First-principles data

HSE06 hybrid DFT run on kesterite-type Cu2ZnGeTe4, (110)-plane biaxial strain: +1% finished: calculated energy gap = 0.64 eV